gaseous OPh, name: phenoxyl radical by r²SCAN-D4//ωB97X-D3(BJ) (remark: not checked against measurements) => vertical ionization potential 8.84 eV, electron affinity at the fixed neutral geometry 2.04 eV, vertical detachment energy of the anion 2.18 eV
SiI2OC(CH3)(CHC(CH3)(O))* → acac* + SiI2* on the Si-terminated (011) surface of MnP-type RhSi (b < a < c), acac: acetylacetonate by harmonic transition-state theory on r²SCAN+rVV10//rev-vdW-DF2 (remark: the same calculation in rev-vdW-DF2 missed its lab check on barriers) => log10 of the forward rate constant in s⁻¹ at 200 °C -2.1, log10 of the forward rate constant in s⁻¹ at 300 °C 0.8, log10 of the forward rate constant in s⁻¹ at 400 °C 2.8, common logarithm of the rate constant of the back reaction in s⁻¹ per site, at 300 °C and unit coverages 5.3
gas-phase dissociative ionization e⁻ + BBr3(PMe3) → BBr3⁺ + PMe3 + 2 e⁻ by ωB97M-V//ωB97X-D3(BJ) (remark: not checked against measurements) => thermochemical threshold Eth(0 K) 11.89 eV
HfF4(100) facet, ligand transfer F* + AlCl(CH3)2 → CH3* + AlFCl(CH3), which hands CH3 to a top Hf atom (originally bonded to 6 F), lateral cell area of 1.52 nm² by r²SCAN+rVV10 => bond length of the newly formed C–Hf bond in the product state 2.16 angstrom
a-TiO2 (4.1 OH/nm²), reaction O-H* + Ru(PhEt)(Et-chd) → O-Ru(Et-chd)(PhEt·H)* (Ru(PhEt)(Et-chd) = (1-ethyl-1,4-cyclohexadiene)(ethylbenzene)ruthenium), 1.46 nm² supercell, gas pressure 10 Pa by transition-state theory on r²SCAN+rVV10 (remark: this method missed its lab check on sticking probabilities; a higher saddle may lie on the way; a lower path may exist; crowded by its periodic images; one patch of a glass that a learned potential made; the product can fall back, so it assumes a further step that takes 1 s; the saddle covers only part of the step; with estimated vibrations) => log10 of the site-normalized net reaction rate in s⁻¹ at 150 °C, with competing channels neglected -5.1, log10 of the site-normalized net reaction rate in s⁻¹ at 250 °C, with competing channels neglected -6.2, log10 of the site-normalized net reaction rate in s⁻¹ at 350 °C, with competing channels neglected -7.8, log10 of the site-normalized net reaction rate in s⁻¹ at 450 °C, with competing channels neglected -8.9
AlF2/Al3Ti(110) (Al-terminated) by rev-vdW-DF2 => q_Bader(ads) -0.67 e, adsorption-induced work function change at a coverage of one adsorbate per 1.4 nm² 0.41 eV, top harmonic vibrational frequency of the adsorbed species 783 1/cm
H3PO4-mediated In–As bond scission in the InAs model cluster InCl2(H2O)-AsH2 in water, 1 M etchant, 3 more waters treated explicitly, bond from the metal to the incoming group forms first by ωB97M-V/SMD//B3LYP-D4 (remark: this method missed its lab check; the metal has fewer neighbors than in many solids, so may react far more easily than its film; the metal may hold too few waters; ωB97M-V's barriers on metals are below measured ones) => gas-phase ΔEel part of the activation Gibbs energy at 25 °C -82.5 kJ mol⁻¹, ΔΔG‡_solv (continuum model, 25 °C) 82.6 kJ mol⁻¹, ZPE contribution to ΔG‡ at 25 °C -0.8 kJ mol⁻¹, thermal enthalpy correction to ΔG‡ (excluding ZPE) at 25 °C -3.7 kJ mol⁻¹, entropy correction (-TΔS) to the Gibbs activation energy at 25 °C 66.5 kJ mol⁻¹
amorphous InGaZnO4 of low density (5.53 g/cm³), In atom (with a share of the trapped electrons; neighbours O at 2.16, 2.19 and 2.21 Å; nearest metal Zn at 2.99 Å; 2.16 Å from the defect) at an O vacancy holding one H (charge -1; as H on metal; the missing O was bonded to 1 In, 1 Ga and 2 Zn; nearest metals Ga at 1.9 Å, Zn at 2.0 Å, In at 2.2 Å, Zn at 2.7 Å and Ga at 3.5 Å) by r²SCAN (remark: not checked against measurements; a learned potential made the glass; it may ionize in a larger cell; metals trap two of the electrons, and in HSE06 such forms are almost never as stable as charge +1; without the cell's charged background, about 0.2 eV higher per unit of positive charge; with the core hole its sign may differ) => initial-state contribution to the In 1s binding energy shift from the average over In atoms in the defect-free film -0.13 eV, defect-induced initial-state shift in the In 1s binding energy of the same atom -0.19 eV
Ru(CH2CHCHCH2)(CO)2 + SiH2Cl2 → RuH(CH2CHCHCH2)(SiHCl2)(CO)2 (gas phase, oxidative addition) by transition-state theory with Eckart tunneling on r²SCAN-D4//ωB97X-D3(BJ) (remark: the same calculation in ωB97M-V missed its lab check on rates; a far lower saddle may exist; may be far slower at low pressure) => log10 of the high-pressure-limit rate constant (cm³ molecule⁻¹ s⁻¹) at 100 °C -19.3, log10 of the high-pressure-limit rate constant (cm³ molecule⁻¹ s⁻¹) at 200 °C -18.4, log10 of the high-pressure-limit rate constant (cm³ molecule⁻¹ s⁻¹) at 300 °C -17.8, log10 of the high-pressure-limit rate constant (cm³ molecule⁻¹ s⁻¹) at 400 °C -17.3
Hf(OiPr)4 adsorbed on TiN(111), with a full layer of O in the places of the next N, and H on one O in three, molecularly adsorbed at 0.62 per nm² by r²SCAN+rVV10 (remark: an idealized termination) => minimum Hf-O distance between adsorbate Hf and surface O 2.20 angstrom, shortest donor-H-to-acceptor distance in O-H···O hydrogen bonds from the surface 1.39 angstrom, maximum change in Hf–O bond length upon adsorption 0.110 angstrom, maximum change in C–O bond length upon adsorption 0.035 angstrom
CoSi (P213), interstitial Co, in an open site, not as a dumbbell, lowest such form found by PBEsol + dilute-defect thermodynamics (remark: not checked against measurements) => effective formation energy at 300 °C in the stoichiometric crystal 4.53 eV, apparent defect formation energy at 300 °C, 0.2 at.% excess Co 3.86 eV, apparent defect formation energy at 300 °C, 0.2 at.% excess Si 5.88 eV
α-cristobalite SiO2(101) with 4.9 single silanols per nm², O atom (in C6H19AlHfN3O2; bonded to H and Al; accepting an H bond from O) of the adsorbed product of the step Al-O-H* + Hf(NMe2)4 → Al-O-Hf(NMe2)3* + HNMe2 (earlier: AlMe3 monomer binds at O-H and loses Me as CH4, then H2O replaces the grafted group's Me with OH, releasing CH4 (twice)), coverage 0.61 per nm² by r²SCAN ΔSCF on r²SCAN+rVV10 geometries (remark: its lab check passed, but had no case like this; the product may have lower forms) => O 1s XPS binding energy referred to the vacuum level of the surface before adsorption and calibrated to a single measured peak 537.93 eV, XPS chemical shift of O 1s from the substrate component -0.04 eV, ΔBE_initial(O 1s) vs. substrate peak -0.55 eV, final-state term of ΔEB(O 1s) relative to the substrate peak 0.51 eV